Simulation summary

Compound & Space group & Case & Method & Result \\
\hline
La$_4$Ni$_3$Pt$_3$Mn$_2$Si$_8$ & No. 5 & - & r²SCAN & magnetic moment 0.3 μ_B/atom \\
AuSn$_2$(001) slab & No. 15 & 10.7 Å film & r²SCAN & mean nearest-neighbour distance 2.773 Å; geometric slab thickness excluding atomic radii 9.005 Å; shortest interatomic distance 2.719 Å \\
Y$_3$Ir$_2$AgIn$_3$(10$\bar{1}$0) slab & No. 189 & 19.7 Å film & optB88-vdW & work function 3.1 eV \\
UFe2B6 & Immm & Se substituting for B (3-fold site), 1 in 18 & LDA & average DOS within approximately ±0.4 eV of the Fermi level 0.851 states/eV per atom; spin polarization around the Fermi energy 8.71 %; total magnetization of the cell 1.966 μ_B; highest spin moment of any atom 0.746 μ_B \\
HfTi$_2$GeO$_8$ & No. 71 & - & HSE06 & calculated E$_g$ 3.5 eV \\
Y$_4$N$_2$Te$_3$(010) slab & No. 12 & 4.0 Å film & r²SCAN & mean nearest-neighbour distance 2.405 Å; geometric slab thickness excluding atomic radii 4.009 Å; shortest interatomic distance 2.110 Å \\
BaAgSi(11$\bar{2}$0) slab & No. 194 & 10.9 Å film & PET-OMAD-S (machine-learned potential) & surface formation energy 0.8 J/m² \\
ZrPtCuAl & F-43m & (110) surface, 8.9 Å film & r²SCAN & calculated E$_g$ 0.0 eV \\